Computed values

## amorphous SiCN:H with a hydrogen content of 21 at.% (simulation cell Si46N32C26H28), reaction Si-C + H2 → Si-H + H-C of one molecule with one Si-C bond, one bond of length 1.9 Å, chosen for low product energy, between the attacked Si (bound to 2 N and 2 C) and the departing C (bound to 3 Si, at 110° and 117° to the bond)
PBE0-D3(BJ) on r²SCAN+rVV10 geometries results
remark: the same calculation in r2SCAN+rVV10 missed its lab check on reaction energies; the glass is a bond-switching model; other bonds change too; this glass's gap and easiest reactions may be those of defects
E(product) − E(empty glass) − E(free molecule): -1.77 eV

## dissociation of adsorbed HCOOH into adsorbed CHOH and O on O-precovered Ru(0001) (9.8 O atoms per nm²), periodic surface cell of 1.02 square nanometres
rev-vdW-DF2 results
remark: not checked against measurements
ΔrE for separately adsorbed species: 0.58 eV

## NH2/NH-terminated β-Si3N4(0001) (6.0 NH2/nm², 6.0 NH/nm²), etch step (*N)2(*NH)Ti(NH2) + HF(g) → (*N)2(*NH)TiF + NH3(g) (HF replacing NH2; Ti in place of the reacting Si atom), lateral cell size: 1.50 nm²
r²SCAN+rVV10 results
remark: not checked against measurements
E(separated products) − E(separated reactants): -1.36 eV
adsorbed product complex energy with respect to the isolated reactants: -1.63 eV
energy required to desorb the volatile reaction product: 0.27 eV

## CH3CH2OH(ad) → CH2CH2OH(ad) + H(ad) on Cp/Ir(111) (Cp precoverage 1.9 × 10¹⁴ cm⁻²), periodic surface cell of 1.61 square nanometres
optB88-vdW//rev-vdW-DF2 results
remark: not checked against measurements; the layer has a lower arrangement that the search missed
ΔrE for separately adsorbed species: -0.08 eV

## cleavage of oxygen from surface-bound CO2, with CO and O both staying adsorbed, on NiAl(100) terminated by aluminum
RPBE//rev-vdW-DF2 results
remark: not checked against measurements
ΔrE for separately adsorbed species: -0.57 eV

## otherwise H-covered Ge(001)-2×1, reaction PHC(CH3)3* → PH2* + CH2C(CH3)2(g) (β-hydride elimination; the group's β H atom goes to the P atom that bore the alkyl) at the two atoms of one dimer (Ge-PHC(CH3)3 and Ge-H), 2.56 nm² cell
HSE06-D3(BJ)//r²SCAN+rVV10 with a CCSD(T) cluster correction results
remark: not checked against measurements
energy of reaction to the separated products: 1.26 eV
reaction energy with products still adsorbed: 1.00 eV
energy needed to release the adsorbed product into the gas phase: 0.25 eV

## adsorbate-free Rh(111), reaction Cl* + SiMe3* → SiMe3Cl (ligand's removal by a reducing agent's fragment; following SiMe3Cl → SiMe3* + Cl*; the grafted Si is bonded to one Rh of the surface), 0.99 nm² simulation cell
r²SCAN+rVV10 results
remark: not checked against measurements; r2SCAN+rVV10's magnetism here may be an artefact
energy of reaction to the separated products: 1.88 eV
reaction energy with products still adsorbed: 0.99 eV
energy needed to release the adsorbed product into the gas phase: 0.89 eV

## a-SiOCN containing 11 at.% H (Si40O40N18C10H14 cell), reaction Si-C + H2S → Si-SH + H-C of one molecule with one Si-C bond, one typical site, d(Si–C) = 1.86 Å, ∠Si–C–X = 109°, 110° and 112° to this bond, attacked Si coordination 2 O + 1 N + 1 C, leaving C coordination 2 H + 2 Si
r²SCAN+rVV10 results
remark: this method missed its lab check on reaction energies; the glass is a bond-switching model
E(product) − E(empty glass) − E(free molecule): 0.04 eV

## Zn2SiO4 glass, reaction Zn-O + H2 → Zn-H + H-O of one molecule with one Zn-O bond, for a single typical 1.87 Å bond, target Zn 4-fold coordinated by O, leaving O attached to 1 Si and 2 Zn at 111° and 127° to the bond
rev-vdW-DF2 on r²SCAN+rVV10 geometries results
remark: the same calculation in r2SCAN+rVV10 missed its lab check on reaction energies; a learned potential made the glass; the search is unsure in glasses with a metal; reducing the cations instead may be far more favourable
E(product) − E(empty glass) − E(free molecule): 1.54 eV

## surface reaction CNH2_ads → NH2_ads + C_ads at the Si/Ti-terminated (0001) surface of Ti5Si3
RPBE//rev-vdW-DF2 results
remark: not checked against measurements; the program warned about an electronic state; an adsorbed atom has sunk below the surface
ΔrE for separately adsorbed species: -2.84 eV

## reaction Al(C2H5)2(EtCp)* → Al(C2H5)2* + (EtCp)* on Al/Ru-terminated RuAl(110)
RPBE//rev-vdW-DF2 results
remark: this method puts whole depositions too far uphill; an adsorbate's ring lies on the surface, and has nearly left its metal
ΔrE for separately adsorbed species: -0.75 eV

## H loss from Si2H6* to give SiH3SiH2* and H* on the Si-terminated (10-12) facet of NbSi2 already carrying 6.5 Br adatoms per nm², periodic surface cell of 1.53 square nanometres
rev-vdW-DF2 results
remark: not checked against measurements; the surface itself rearranges; an adsorbed state may be short-lived; the layer rearranges into a higher form than its reference, and a lower one may exist
ΔrE for separately adsorbed species: -0.46 eV